First-principles data

tetragonal UCuP2 (I4/mmm, no. 139) by OFR2 (remark: doubtful: it includes the strain energy of another functional's geometry) => formation energy -0.66 eV/atom
palmierite-type K2PbMo2O8 by DFT (PBEsol) => formation energy -2.02 eV/atom
InSb4Te7 (P-3m1) by PET-OMat-S (machine-learned potential) (remark: doubtful: it includes the strain energy of another functional's geometry) => formation energy -0.16 eV/atom
rhombohedral Pb7Se5Te2 (R3m, no. 160) by PET-OMAD-S (machine-learned potential) => formation energy -0.27 eV/atom
monoclinic C2H5F6N2Bi (P2_1/c, no. 14) by PBEsol+D3(BJ) (remark: doubtful: it includes the strain energy of another functional's geometry) => formation energy -1.02 eV/atom
tetragonal Sb2InSn (P4/mmm, no. 123) by DFT (PBEsol) => formation energy -0.02 eV/atom
monoclinic InAl2As2Sb (Cm, no. 8) by AM05 => formation energy -0.26 eV/atom
tetragonal VTaSi (I4/mmm, no. 139) by DFT (r2SCAN) => formation energy -0.22 eV/atom
hexagonal ScAgNiGa (P6_3mc, no. 186) by TM (remark: doubtful: it includes the strain energy of another functional's geometry) => formation energy -0.39 eV/atom
trigonal Sr3Mg2Ag2Bi4 (P-3m1, no. 164) by DFT (r2SCAN) => formation energy -0.74 eV/atom
monoclinic Ti2ZrMoS8 (P2/m, no. 10) by hybrid DFT (HSE06) (remark: doubtful: it includes the strain energy of another functional's geometry) => formation energy -1.26 eV/atom
rhombohedral GaAl4P4As (R3m, no. 160) by DFT (PBEsol) => formation energy -0.51 eV/atom